Simulation summary

r²SCAN+SOC gives tetragonal ScIrFeB2 in I-4m2, tetragonal a near-Fermi-level density of states (DOS, window half-width ≈ 0.2 eV) of 0.415 states/eV per atom, a maximum spin magnetic moment on a single atom of 2.324 Bohr magnetons and a maximum absolute site-resolved orbital moment m_orb of 0.082 Bohr magnetons.

r2SCAN gives orthorhombic Ni6Al5Ga in Cmmm, orthorhombic an E_form of -0.6 eV/atom.

PET-MAD-S 1.6 (machine-learned potential) gives orthorhombic Sc4PAsBi2 in Cmmm, orthorhombic (P2/m order with 62% unlike pairs) a mean atomic volume of 23 Å^3/atom.

Experiment gives BaF2 (Fm-3m) a refractive index of 1.42 (at 10000 nm). r²SCAN+D3(BJ) predicts that hexagonal BaF2 in P63/mmc, hexagonal has an onset energy of strong light absorption (abs. coeff. 10/μm) of 7.718 eV, a spectral reflectance at 589 nm of 5.831 %, an index of refraction n for 589 nm light of 1.637, a k at 589 nm of 0.000, an index of refraction n for 193 nm light of 1.818 and a k at 193 nm of 0.000.